Computed values

formula; space group; case; measured; functional; result
Al2Se3; P-3m1, #164; +2.4% uniaxial deformation along [1-100]; unstrained Al2Se3 (defect wurtzite, P63mc): density = 3.91 g/cm³; PBE+D3(BJ); "lattice constant a 3.713 Å; lattice constant c 9.204 Å; density 4.463 g/cm³; mean distance to the nearest neighbour 2.504 Å; shortest distance from Se to its first shell of neighbours 2.448 Å; longest distance from Se to its first shell of neighbours 2.819 Å"
Ga7P4As3; R3m, #160; -; -; DFT-LDA; theoretical smallest direct gap 1.163 eV
Al2NP; P3m1, #156; -1% (0001) biaxial strain; -; DFT-LDA; volume 14 Å³/atom
Zn4GeSiO8; I-4; -; -; r2SCAN meta-GGA; "lattice constant a 7.075 Å; lattice constant c 6.568 Å; density 4.952 g/cm³; mean distance to the nearest neighbour 1.774 Å"